First-principles data

At the ωB97X-D3(BJ) level, gaseous BMe3(thf) (name: trimethyl(tetrahydrofuran)boron) shows a zero-point energy of 6.423 eV.